MACE-MPA-0 (machine-learned potential) gives Br2 Cl1 In1 Sr1 [P21/m, No. 11] (under biaxial strain of +2.4% in the (001) plane) an E_strained − E_unstrained of 2.818 meV per atom and an average in-plane stress (σ_xx + σ_yy)/2 (tensile > 0) of 0.489 GPa. r2SCAN gives ordered Zn1.5Hg0.5WO4 [P1, No. 1] (+2.4% axial strain in the [001] direction) (remark: without LO-TO splitting) a highest Γ-point phonon frequency of 902 cm⁻¹. LDA predicts that Al2 In1 P2 Sb1 [P3m1, No. 156] (remark: doubtful: it includes the strain energy of another functional's geometry) has a ΔE_f of -0.27 eV per atom. HSE06 predicts that Fe1 Ga1 Ge1 [F-43m, No. 216] has a lowest ω_opt(Γ) (< 0 if imaginary) of 184.5 cm⁻¹. HSE06 predicts that CaMgAgAuCd [C2221] has a ΔE_f of -0.38 eV per atom. revTPSS gives Sn2GeSi [P-4m2] (remark: doubtful: the gap is so narrow that the bands may be crossed or inverted) a theoretical energy gap of 0.03 eV. r2SCAN gives Ba2 Ca1 Mg1 Se6 Zn2 [C2/m, No. 12] a low-frequency dielectric constant of 13.0. rSCAN predicts that C1 Si3 [P-6m2, No. 187] (+2.25% biaxial strain in (0001), no Poisson relaxation) has an electronic density of states near the Fermi level (within about 0.2 eV) of 0.109 states/eV per atom.